Computed values

| Formula | Symmetry | Case | Theory | Remark | Result |
|---|---|---|---|---|---|
| alpha-SnO | P4/nmm | - | PBEsol | - | density of states within about 0.4 eV of the Fermi level 0.047 states/eV per atom |
| WC-type NbN | - | neutral vacancy on the N sublattice, cell size N_atoms = 36 | r²SCAN | - | density of states within about 0.4 eV of the Fermi level 0.182 states/eV per atom |
| hcp In | P63/mmc, no. 194 | substitutional Mg impurity, 1 out of 36 | r²SCAN | - | density of states within about 0.4 eV of the Fermi level 0.456 states/eV per atom |
| Nb2WV3C3 | R3, no. 146 | - | PBEsol | doubtful: the average over energy may be far from the value at the Fermi level itself, and can even change the other way | density of states within about 0.4 eV of the Fermi level 0.509 states/eV per atom |
| TaNb3Co8 | P-4m2, no. 115 | - | LDA | - | density of states within about 0.4 eV of the Fermi level 1.445 states/eV per atom |
| TiTaSi4 | F222 | - | PBEsol | - | density of states within about 0.4 eV of the Fermi level 0.275 states/eV per atom |
| Ti7PtSi8 | Pm, no. 6 | Ga on the Si site (site 1 of 8), 1 out of 16 | PBE | - | density of states within about 0.4 eV of the Fermi level 0.580 states/eV per atom |
| L12-ordered Cu3Ag | - | neutral vacancy on the Cu sublattice, cell size N_atoms = 32 | PBEsol | - | density of states within about 0.4 eV of the Fermi level 0.308 states/eV per atom |
| TiTe2 | - | ultrathin sheet | rSCAN | - | density of states within about 0.4 eV of the Fermi level 0.370 states/eV per atom |
| ThRu3B2 | P6/mmm | neutral Ru vacancy, 36-atom cell | r2SCAN+D3(BJ)-ATM | - | density of states within about 0.4 eV of the Fermi level 0.594 states/eV per atom |
| La2BiGaBr3 | P4/mmm, no. 123 | - | r²SCAN | - | density of states within about 0.4 eV of the Fermi level 0.479 states/eV per atom |
| Zr2N | P42/mnm, no. 136 | - | PBEsol | - | density of states within about 0.4 eV of the Fermi level 0.523 states/eV per atom |
| YRu3Al2 | P6/mmm, no. 191 | Sb on the Al site, 1 out of 12 | PBEsol | doubtful: the average over energy may be far from the value at the Fermi level itself, and can even change the other way | density of states within about 0.4 eV of the Fermi level 1.095 states/eV per atom |
| ThAu | Cmcm | neutral Au-on-Th antisite, 24-atom cell | r2SCAN+SOC | - | density of states within about 0.4 eV of the Fermi level 0.868 states/eV per atom |
| Ta5NbN6 | Pm, no. 6 | - | PBE | - | density of states within about 0.4 eV of the Fermi level 0.113 states/eV per atom |
| RhO2 | P42/mnm, no. 136 | F on the O site, 1 out of 16 | PBEsol | - | density of states within about 0.4 eV of the Fermi level 0.562 states/eV per atom |
| InGaO2 | - | ultrathin sheet | PBEsol | - | density of states within about 0.4 eV of the Fermi level 0.121 states/eV per atom |
| Au4Al | R-3m, no. 166 | Ge on the Al site, 1 out of 7 | PBEsol | - | density of states within about 0.4 eV of the Fermi level 0.303 states/eV per atom |
| Nb6InSn | Pm-3, no. 200 | neutral vacancy on the Sn sublattice, cell size N_atoms = 32 | PBE | doubtful: the average over energy may be far from the value at the Fermi level itself, and can even change the other way | density of states within about 0.4 eV of the Fermi level 1.316 states/eV per atom |
| WAl5 | P6322, no. 182 | In on the Al site (site 2 of 3), 1 out of 30 | r²SCAN | - | density of states within about 0.4 eV of the Fermi level 0.176 states/eV per atom |
| Ge3C | P3m1 | Ga substituting for Ge (next to 4 Ge), 1 in 27 | PBE | - | density of states within about 0.4 eV of the Fermi level 0.202 states/eV per atom |
| NiSbSe | P213 | - | r²SCAN | - | density of states within about 0.4 eV of the Fermi level 0.447 states/eV per atom |
| Ta3Nb2CrN6 | P3 | - | PBEsol | - | density of states within about 0.4 eV of the Fermi level 0.339 states/eV per atom; spin polarisation near the Fermi level 51.43 %; energy of mixing from TaNbN2 and TaCrN2 in the P-6 structure 49.62 meV/atom |
| Nb2SSe3 | P3m1, no. 156 | As on the S site, 1 out of 4 | optB88-vdW | - | density of states within about 0.4 eV of the Fermi level 0.665 states/eV per atom |